DFT results

Task: estimate the rev-vdW-DF2 result for the reaction C6H6* → CHCHCHCHCHCH* on Rh(111) (remark: this method missed its lab check).
Answer: E_a from the adsorbed reactant 1.46 eV and saddle-point energy with respect to the gaseous reactant -0.93 eV

Task: estimate the RPBE//rev-vdW-DF2 result for AlH2(acac)(ads) → AlH2(ads) + acac(ads) on Ir(111) (acac: acetylacetonate) (remark: a bond is so stretched that an adsorbate may be little more than its pieces; the path may rise further; the barrier may be far too high, as the path may not begin at the reactant's lowest pose; only an estimate, as no saddle converged).
Answer: E_a from the adsorbed reactant 4.33 eV

Task: estimate the rev-vdW-DF2 result for AlClI2(a) → AlI2(a) + Cl(a) on NiAl(110)-Al/Ni (remark: this method missed its lab check; a pose with a barely broken bond is lower).
Answer: E_a from the adsorbed reactant 0.42 eV

Q: What does rev-vdW-DF2 give for dissociation of adsorbed SiH2SiH2 into 2 adsorbed SiH2 on the Ni/Si-terminated NiSi(111) surface (remark: this method missed its lab check)?
A: The E_a from the adsorbed reactant is 0.21 eV.

Task: estimate the rev-vdW-DF2 result for the reaction CH3C(CH)C(CH2)(CH3)O* → CH3C(C)C(CH2)(CH3)O* + H* on Ru(0001) (remark: this method missed its lab check).
Answer: E_a from the adsorbed reactant 0.10 eV

Q: What does optB88-vdW//rev-vdW-DF2 give for the decomposition of surface-bound CHCHCHCC to surface-bound CCHCHCC and hydrogen adatom on Mo(111) (remark: the same calculation in rev-vdW-DF2 missed its lab check)?
A: The E_a from the adsorbed reactant is 0.77 eV.

Task: estimate the r2SCAN+rVV10//rev-vdW-DF2 result for surface decomposition of HCHO* to HCO* + H* on the Si termination of CoSi2(111) (remark: the same calculation in rev-vdW-DF2 missed its lab check).
Answer: E_a from the adsorbed reactant 0.66 eV and saddle-point energy with respect to the gaseous reactant -0.83 eV

Q: What does rev-vdW-DF2 give for the reaction Mo(NH)Cl2* → Mo(NH)Cl* + Cl* on Mo/N-terminated β-Mo2N(001) (remark: this method missed its lab check)?
A: The E_a from the adsorbed reactant is 0.00 eV.

Q: What does rev-vdW-DF2 give for the reaction Ti(CH3)2Cp2* → Ti(CH3)2(Cp)* + (Cp)* on Al-terminated Al3Ti(110) (remark: this method missed its lab check; it probably has a faster way to split; only an estimate, as no saddle converged)?
A: The E_a from the adsorbed reactant is 1.95 eV and the saddle-point energy with respect to the gaseous reactant is 1.30 eV.

Task: estimate the rev-vdW-DF2 result for the WO2(C2H4)Cl* fragmentation step giving WO2Cl* + C2H4* on an W(110) slab (remark: this method missed its lab check).
Answer: E_a from the adsorbed reactant 0.84 eV

Q: What does optB88-vdW//rev-vdW-DF2 give for CH2NH* → CHNH* + H* on the Sc/Si-terminated ScSi(010) surface (lattice constants c < a < b) (remark: the same calculation in rev-vdW-DF2 missed its lab check)?
A: The E_a from the adsorbed reactant is 0.72 eV and the saddle-point energy with respect to the gaseous reactant is -1.08 eV.

Q: What does optB88-vdW//rev-vdW-DF2 give for surface decomposition of MoOCl4* to MoCl4* + O* on the Si termination of Mo5Si3(110) (remark: the same calculation in rev-vdW-DF2 missed its lab check; it probably has a faster way to split; further bonds break past the saddle)?
A: The E_a from the adsorbed reactant is 0.31 eV and the saddle-point energy with respect to the gaseous reactant is -3.08 eV.

Task: estimate the optB88-vdW//rev-vdW-DF2 result for the decomposition of surface-bound SiCl(CH3)3 to surface-bound Si(CH3)3 and chlorine adatom on Ni(111) (remark: the same calculation in rev-vdW-DF2 missed its lab check).
Answer: E_a from the adsorbed reactant 0.76 eV and saddle-point energy with respect to the gaseous reactant 0.07 eV

Task: estimate the rev-vdW-DF2 result for the reaction N2* → 2 N* on Al-terminated θ-CuAl2(001) (remark: this method missed its lab check; the surface itself rearranges).
Answer: E_a from the adsorbed reactant 0.69 eV

Task: estimate the rev-vdW-DF2 result for I elimination from adsorbed cyclo[CH(SiI3)CHCHCHCH] to adsorbed cyclo[CH(SiI2)CHCHCHCH] plus adsorbed I on the Si-terminated NbSi2(10-12) surface (remark: this method missed its lab check; the surface itself rearranges; the barrier may be too low, as DFT didn't follow the whole path).
Answer: E_a from the adsorbed reactant 0.56 eV and saddle-point energy with respect to the gaseous reactant -1.03 eV

Task: estimate the r2SCAN+rVV10//rev-vdW-DF2 result for the reaction Me-amd* → CH3NC(CH3)NCH2* + H* on Co/Si-terminated CoSi(100) (Me-amd: N,N'-dimethylacetamidinate) (remark: the same calculation in rev-vdW-DF2 missed its lab check; the slab's lower magnetic state isn't used).
Answer: E_a from the adsorbed reactant 0.70 eV

Q: What does RPBE//rev-vdW-DF2 give for AlH(CH3)Cl* decomposition to AlHCl* + CH3* on an Al-terminated γ-TiAl(110) slab?
A: The E_a from the adsorbed reactant is 0.53 eV and the saddle-point energy with respect to the gaseous reactant is -0.66 eV.

Task: estimate the r2SCAN+rVV10//rev-vdW-DF2 result for the reaction SiH2Br* → SiH2* + Br* on Si/Ti-terminated C54-TiSi2(131) (axes a < b < c) (remark: the same calculation in rev-vdW-DF2 missed its lab check).
Answer: E_a from the adsorbed reactant 0.03 eV

Task: estimate the r2SCAN+rVV10//rev-vdW-DF2 result for the reaction CH3N* → CH2N* + H* on Si-terminated ZrSi2(021) (axes c < a < b) (remark: the same calculation in rev-vdW-DF2 missed its lab check).
Answer: E_a from the adsorbed reactant 0.91 eV

Task: estimate the RPBE//rev-vdW-DF2 result for the surface reaction SiBrCl2(a) → SiBrCl(a) + Cl(a) on the Si termination of TiSi(210) (unit cell axes b < c < a).
Answer: E_a from the adsorbed reactant 0.13 eV

Q: What does RPBE//rev-vdW-DF2 give for the reaction TaCl5* → TaCl4* + Cl* on N-terminated ε-TaN(10-11) (remark: it probably has a faster way to split; the top lies below the separated reactants or products)?
A: The E_a from the adsorbed reactant is -0.07 eV and the saddle-point energy with respect to the gaseous reactant is -2.28 eV.

Q: What does RPBE//rev-vdW-DF2 give for the reaction AlH3(N(CH3)3)* → AlH2(N(CH3)3)* + H* on Al-terminated RuAl(100) precovered with 22.3 Ru per nm² (1.07 nm² cell) (remark: a bond is so stretched that an adsorbate may be little more than its pieces; the program warned about an electronic state; a pose with a barely broken bond is lower; an adsorbed state may be short-lived; it may split as it lands; the layer is metastable)?
A: The E_a from the adsorbed reactant is 0.16 eV.

Task: estimate the RPBE//rev-vdW-DF2 result for the reaction Ta(CH3)3Cl* → Ta(CH3)3* + Cl* on Si-terminated TaSi2(10-12).
Answer: E_a from the adsorbed reactant 0.70 eV

Task: estimate the r2SCAN+rVV10//rev-vdW-DF2 result for the reaction O2* → 2 O* on Si-terminated MnP-type RhSi(011) (axes b < a < c) (remark: the same calculation in rev-vdW-DF2 missed its lab check; it probably has a faster way to split).
Answer: E_a from the adsorbed reactant 0.03 eV and saddle-point energy with respect to the gaseous reactant -2.03 eV